{"compound": "Zr₄Ti", "space_group": "Ibam, #72", "method": "DFT-r2SCAN", "mean Bader basin volume V_Bader of Zr [Å3]": 23.1, "mean Bader basin volume V_Bader of Ti [Å3]": 18.3}
{"compound": "Sr₃Pd₃Zn", "space_group": "Cmcm, #63", "method": "DFT-r2SCAN", "mean Bader basin volume V_Bader of Sr [Å3]": 20.9, "mean Bader basin volume V_Bader of Pd [Å3]": 30.3, "mean Bader basin volume V_Bader of Zn [Å3]": 21.8}
{"compound": "Ba₂YUO₆", "space_group": "I4/m, #87", "method": "r2SCAN+U", "mean Bader basin volume V_Bader of Ba [Å3]": 23.9, "mean Bader basin volume V_Bader of Y [Å3]": 12.2, "mean Bader basin volume V_Bader of U [Å3]": 14.9, "mean Bader basin volume V_Bader of O [Å3]": 15.0}
{"compound": "Pb₃Po₂Br₂", "space_group": "C2/m, #12", "method": "r2SCAN+rVV10", "mean Bader basin volume V_Bader of Pb [Å3]": 28.2, "mean Bader basin volume V_Bader of Po [Å3]": 46.7, "mean Bader basin volume V_Bader of Br [Å3]": 39.3}